DFT results

gaseous Cu(iPr-amd) (iPr-amd: N,N'-diisopropylacetamidinato) was studied in ωB97M-V//PBE0-D3(BJ), where its ground-spin-state multiplicity equals 1. Within optB88-vdW//rev-vdW-DF2, atomic Si adsorbed on Ni/Si-terminated NiSi(010) (axes b < a < c) (remark: the same calculation in rev-vdW-DF2 missed its lab check) is found to have a ΔE_form (ref. SiH₄(g) and H₂(g)) of -0.34 eV. Within ωB97M-V without VV10//ωB97X-D3(BJ), gaseous AlCl3(CO) (name: carbonyltrichloroaluminium) is found to have a permanent dipole moment of 3.03 D. The reaction MoF6 → MoF6* (between the inhibitors) at a full inhibitor layer of acetylacetone (enol) (bound by Hacac → C5H7O2* + ½ H2; 2.7 per nm²) on bare W(110) surface (1.48 nm² cell) was studied in rev-vdW-DF2//r2SCAN+rVV10 (remark: not checked against measurements; the adsorbed precursor is ionized, so this holds only at about one per cell; the inhibitors move aside, over an unknown barrier; the top may be a constrained point on the way into the layer), where its Ea from the adsorbed state equals 0.86 eV.